Simulation summary

atomic F adsorbed on graphite(0001), θ = 0.77 nm⁻² by r2SCAN+rVV10 -> shortest bond from adsorbate F to surface C 1.52 Å